| formula | space group | case | functional | remark | result |
|---|---|---|---|---|---|
| La2InSi2 | P4/mbm, #127 | - | optB86b-vdW | - | D(E) averaged from about 0.4 eV below to about 0.4 eV above EF 0.481 states/eV per atom |
| LaNiO2 | P4/mmm, #123 | substitutional silver on the nickel site (Ag_Ni), 1 out of 8 | HISS | - | D(E) averaged from about 0.4 eV below to about 0.4 eV above EF 0.024 states/eV per atom; near-EF spin polarization 35.19 %; net μ_spin per cell 6.984 μB; largest atomic spin magnetic moment 1.108 μB |
| Ba7Al13 | P-3m1, #164 | substitutional gallium on the aluminum site (Ga_Al) (6-fold site), 1 out of 26 | PBEsol | - | D(E) averaged from about 0.4 eV below to about 0.4 eV above EF 0.483 states/eV per atom |
| Al4N2PAs | P3m1 | Si substituting for As, 1 in 4 | PBEsol | - | D(E) averaged from about 0.4 eV below to about 0.4 eV above EF 0.098 states/eV per atom |
| Y3PdZn3Si2 | P31m, #157 | neutral zinc-site vacancy (V_Zn), simulation box of 27 atoms | PBEsol | - | D(E) averaged from about 0.4 eV below to about 0.4 eV above EF 0.435 states/eV per atom |
| Hf7C2N5 | I4/mmm, #139 | - | r2SCAN | - | D(E) averaged from about 0.4 eV below to about 0.4 eV above EF 0.237 states/eV per atom |
| ordered CaHf1.5Zr0.5Ir2 | C222, #21 | - | r2SCAN | - | D(E) averaged from about 0.4 eV below to about 0.4 eV above EF 0.600 states/eV per atom; formation energy referenced to the I4/mmm phases of CaHf2Ir2 and CaZr2Ir2 1.091 meV per atom |
| Ru4Co3Au2 | Fmm2, #42 | - | HSEsol | not the ground state; doubtful: it relaxed to a cell whose proportions differ from the given one's by over 8% | D(E) averaged from about 0.4 eV below to about 0.4 eV above EF 0.538 states/eV per atom; near-EF spin polarization -8.06 %; largest atomic spin magnetic moment 2.251 μB; formation energy referenced to the I4/mmm phases of Ru4Au5 and Ru4Co5 -34.99 meV per atom |